[r2SCAN+rVV10] M-phase (P21/c) ZrO2 (011) film with 8 layers of metal ions and vacuum on both sides, biaxially strained by +1.5%, no adsorbates (remark: not checked against measurements): mean cation q_Bader (cation layer 1 from the surface, two-face average) = 2.60 e, mean cation q_Bader (cation layer 2 from the surface, two-face average) = 2.66 e, mean cation q_Bader (cation layer 3 from the surface, two-face average) = 2.68 e, mean cation q_Bader (cation layer 4 from the surface, two-face average) = 2.68 e
[r2SCAN+rVV10] free-standing (111) slab of polar orthorhombic (Pca21) Hf0.5Zr0.5O2 with 5 cation layers, polar axis c, Hf and Zr in alternate planes, with 1 × (O replaced by N on the positive face and O replaced by F on the negative face) per 45 Å² cell (remark: not checked against measurements): average Bader charge per cation in cation layer 1 from the P+ surface = 2.62 e, average Bader charge per cation in cation layer 2 from the P+ surface = 2.64 e, average Bader charge per cation in cation layer 3 from the P+ surface = 2.67 e, average Bader charge per cation in cation layer 4 from the P+ surface = 2.68 e, average Bader charge per cation in cation layer 5 from the P+ surface = 2.66 e
[r2SCAN+rVV10] Pbcn HfO2 (111) slab in vacuum (5 cation layers), hkl in the 4.9 × 5.7 × 5.2 Å cell setting, 2 H2O/48 Å² adsorbed on each face (remark: not checked against measurements): mean cation q_Bader (cation layer 1 from the surface, two-face average) = 2.65 e, mean cation q_Bader (cation layer 2 from the surface, two-face average) = 2.67 e, mean cation q_Bader (cation layer 3 from the surface, two-face average) = 2.67 e